Simulation summary

indium gallium oxide (amorphous, 1 In per 1 Ga), O atom (bonded to 1 In and 2 Ga; 3.86 Å from the defect) at an O vacancy with one H 4.3 Å away (charge -1; as H on metal; the missing O was bonded to 1 In and 2 Ga; the metals nearest to the vacant site are Ga at 1.6 Å, Ga at 1.7 Å, In at 1.8 Å, Ga at 2.7 Å and Ga at 4.2 Å) | LAK on r2SCAN geometries (remark: such values missed their lab check; a learned potential made the glass; metals trap two of the electrons, and in HSE06 such forms are almost never as stable as charge +1) | oxygen-17 quadrupolar coupling C_Q 3.54 MHz